HSE run on AlN, Hg on the Al site (HgAl), charge +1, spin 1, about Cs symmetry, nucleus: N with 3 Al at 1.89 to 1.92 Å and 1 Hg at 2.26 Å, with the most spin, mean of 2 alike finished: a_iso(¹⁴N) = 7.13 MHz, ¹⁴N anisotropic hyperfine constant b (A∥ = a + 2b) = 13.1 MHz, quadrupolar coupling constant C_Q for nitrogen-14 = 5.49 MHz, quadrupolar asymmetry parameter η_Q = 0.04, spin density integrated over the atom's Voronoi cell = 0.550 electrons, net s-electron spin within the atom's projector augmented-wave sphere = 0.013 electrons
HSE06-D3(BJ)//r2SCAN+rVV10 run on fluorinated monoclinic HfO2(-111), with 18.3 F per nm², reaction Hf(py)* + pyridine(g) → Hf(py)2* (py = pyridine) at a top Hf atom (originally bonded to 6 F; already out on the surface, 6.3 Å from its lattice site), in a rebuilt form of the surface, 1.31 nm² cell (remark: not checked against measurements; crowded by its periodic images; the surface has many rebuilt forms, and lower ones may exist; the surface is metastable, as it has a lower form) finished: energy of reaction for ligand uptake = -1.85 eV
PBEsol ΔSCF on r2SCAN+rVV10 geometries run on hydroxylated monoclinic HfO2(-111), with 2.3 terminal OH, 2.3 bridging OH and 2.3 H2O per nm², surface Hf atom (bonded to 7 O, and to F of the adsorbate; 2.4 Å below the adsorbate-free surface's top heavy atom) beside intact adsorbed MoF6, coverage 0.76 per nm² (remark: its lab check passed, but had no case like this; a bond of the surface opens; less sure for a transition metal in a compound) finished: ΔBE(Hf 4f7/2) vs. the substrate peak = 0.47 eV
ωB97M-V//ωB97X-D3(BJ) run on bimolecular gas-phase exchange GeCl(CH3)3 + Al(CH3)3 → Ge(CH3)4 + Al(CH3)2Cl (remark: not checked against measurements) finished: H(TS) − H(separated reactants) at 298 K on the singlet (S = 0) surface = 60.0 kJ/mol